{"formula": "amorphous In-Ga-Zn oxide (In:Ga:Zn = 1:2:1)", "case": "O atom (neighbours Ga at 1.86 Å (which has 5 O), In at 2.24 Å (5 O), In at 2.26 Å (5 O), In at 2.36 Å (6 O); 2.53 Å from the defect) at an O vacancy holding one H (charge +1; as H on metal; the missing O was bonded to 1 In and 2 Ga; nearest metals Ga at 1.9 Å, In at 2.0 Å, Ga at 2.9 Å, In at 3.1 Å and Zn at 3.3 Å)", "xc": "HSE06 on r2SCAN geometries", "remark": "such values missed their lab check; a learned potential made the glass; includes a lasting rearrangement of the glass", "C_Q(¹⁷O) [MHz]": 1.97, "EFG asymmetry parameter η": 0.60}
{"formula": "amorphous In-Ga-Zn oxide (In:Ga:Zn = 1:1:2)", "case": "O atom (bonded to 2 Ga and 2 Zn; 3.91 Å from the defect) at an O vacancy holding one H (charge -1; as H on metal; the missing O was bonded to 2 Ga and 1 Zn; nearest metals In at 1.8 Å, Zn at 2.1 Å, Ga at 2.7 Å, In at 3.0 Å and Ga at 3.1 Å)", "xc": "HSE06 on r2SCAN geometries", "remark": "such values missed their lab check; a learned potential made the glass; it may ionize in a larger cell; metals trap two of the electrons, and in HSE06 such forms are almost never as stable as charge +1", "C_Q(¹⁷O) [MHz]": -1.63}
{"formula": "reduced-density amorphous InGaZnO4 (ρ = 5.53 g cm⁻³)", "case": "O atom (bonded to 1 Ga and 3 Zn; 3.06 Å from the defect) at interstitial H (charge +1; as a hydroxyl; nearest metals In at 2.5 Å, Zn at 2.6 Å, Zn at 2.8 Å, Ga at 2.9 Å and Zn at 3.2 Å)", "xc": "DFT-r2SCAN", "remark": "such values missed their lab check; a learned potential made the glass", "C_Q(¹⁷O) [MHz]": -2.85, "EFG asymmetry parameter η": 0.67}
{"formula": "a-InGaZnO (In:Ga:Zn = 10:1:1)", "case": "O atom (bonded to 3 In at 2.06 to 2.11 Å), defect-free, melt-quenched sample 2", "xc": "DFT-r2SCAN", "remark": "such values missed their lab check; a learned potential made the glass", "C_Q(¹⁷O) [MHz]": 6.15, "EFG asymmetry parameter η": 0.31}
{"formula": "a-InGaZnO (In:Ga:Zn = 5:1:6)", "case": "O atom (bonded to 1 In and 3 Zn; 3.82 Å from the defect) at interstitial H (charge -1; as a hydroxyl; nearest metals Zn at 2.5 Å, In at 2.6 Å, In at 2.6 Å, Ga at 2.7 Å and Zn at 2.9 Å)", "xc": "HSE06 on r2SCAN geometries", "remark": "such values missed their lab check; a learned potential made the glass; it may ionize in a larger cell; metals trap two of the electrons, and in HSE06 such forms are almost never as stable as charge +1", "C_Q(¹⁷O) [MHz]": 1.28}
{"formula": "a-InGaZnO (In:Ga:Zn = 2:2:1)", "case": "O atom (bonded to 2 In, 1 Ga and 1 Zn at 2.04 to 2.15 Å), defect-free, melt-quenched sample 1", "xc": "HSE06 on r2SCAN geometries", "remark": "such values missed their lab check; a learned potential made the glass; the sign means little, as η is near 1", "C_Q(¹⁷O) [MHz]": 3.32}
{"formula": "a-InGaZnO (In:Ga:Zn = 3:1:2)", "case": "O atom (bonded to 1 In and 3 Zn; 3.25 Å from the defect) at interstitial H (charge -1; as a hydroxyl; nearest metals Ga at 2.3 Å, In at 2.7 Å, In at 2.7 Å, Zn at 3.1 Å and In at 3.2 Å)", "xc": "LAK on r2SCAN geometries", "remark": "such values missed their lab check; a learned potential made the glass; metals trap two of the electrons, and in HSE06 such forms are almost never as stable as charge +1; includes a lasting rearrangement of the glass", "C_Q(¹⁷O) [MHz]": 2.52}
{"formula": "amorphous ternary oxide containing indium and zinc in a mole ratio of 2 to 1", "case": "O atom (bonded to 4 In at 2.13 to 2.26 Å), defect-free, melt-quenched sample 2", "xc": "DFT-r2SCAN", "remark": "such values missed their lab check; a learned potential made the glass", "C_Q(¹⁷O) [MHz]": 4.22, "EFG asymmetry parameter η": 0.51}